First-principles data

Crystal & Theory & Remark & Result \\
\hline
strontium fluoride (111) (fluorite structure) with a ruthenium aluminide (110) overlayer & r2SCAN+rVV10 with HSE06 band edges & - & electron barrier 3.26 eV \\
rhombohedral gallium fluoride (10$\bar{1}$4) on a rhombohedral barium hexafluorostannate (01$\bar{1}$2) substrate & r2SCAN+rVV10 & - & work of separation 1.13 J/m²; shortest distance across 1.89 Å; interface dipole 2.13 eV \\
P$_{0.7}$Mg$_{0.3}$O$_{2.05}$ deposited on silicon & dielectric-dependent PBE0 & a learned potential made the glass; this method failed its lab check & calculated insulator gap 9.377 eV \\
V(110) on YF3(001) (β-YF3 structure) & r2SCAN+rVV10 & this method failed a lab check: a work of adhesion's change between two substrates & work of separation 1.13 J/m²; work of adhesion (at most twice the metal's surface energy) 1.13 J/m²; contact angle 128 degrees \\
InGaP (In content 56.25%)/Al$_{0.5625}$Ga$_{0.4375}$As$_{0.75}$P$_{0.25}$ heterojunction, strained to GaAs (001) & HSE06 + spin-orbit coupling & - & electron barrier from the first layer into the second 0.114 eV; hole barrier from the first layer into the second -0.044 eV; calculated first layer's gap 1.835 eV; calculated second layer's gap 1.905 eV \\
amorphous Lu0.7Ba0.3O1.35 on 4H-SiC & dielectric-dependent PBE0 & a learned potential made the glass & calculated insulator gap 5.299 eV \\
Immm Nb3B4(001) on Pmc21 AlInN2(010) [wurtzite (10-10)] & r2SCAN+rVV10 with HSE06 band edges & this method failed a lab check: a barrier's change between two metals on one substrate & electron barrier 0.59 eV; hole barrier 1.92 eV \\
copper deposited on N-terminated diamond(111) & r2SCAN with HSE06 band edges & this method failed its lab check & electron barrier 0.87 eV; hole barrier 4.43 eV \\
amorphous Ga0.9Ta0.1O1.6 on monolayer MoSe2 & r2SCAN & a learned potential made the glass; this method failed its lab check & insulator density 5.437 g/cm³; insulator's optical permittivity 3.499 \\
rhombohedral cesium germanium iodide (11$\bar{2}$0) on an orthorhombic molybdenum trioxide (100) substrate & r2SCAN+rVV10 & - & work of separation 0.11 J/m²; shortest distance across 3.05 Å; interface dipole -0.91 eV \\
amorphous Ti0.7Ta0.3O1.56N0.39 on 4H-SiC & r2SCAN with hybrid band edges & a learned potential made the glass & hole barrier 1.122 eV \\
Ta$_3$Au deposited on silicon(110) & r2SCAN with HSE06 band edges & this method failed its lab check & electron barrier 0.36 eV; hole barrier 0.76 eV \\
fcc palladium(110) on an α-NdB$_3$O$_6$(10$\bar{1}$) substrate & r2SCAN+rVV10 & this method failed a lab check: work of separation & work of separation 0.94 J/m² \\
Ir$_3$Al on an alumina substrate & r2SCAN & a learned potential made the glass; this method failed a lab check: effective work function on HfO₂ & effective work function 4.512 eV \\
I4/mmm TiH2(101) on P-3m1 SnSe2(0001) & r2SCAN+rVV10 & this method failed a lab check: work of separation & work of separation 1.30 J/m² \\
rhombohedral RbHoO$_2$(10$\bar{1}$4)/monoclinic Lu$_2$WO$_6$(001) heterojunction & r2SCAN+rVV10 with HSE06 band edges & 4f levels left out & valence offset (film less substrate) -0.01 eV; conduction offset (film less substrate) 0.31 eV \\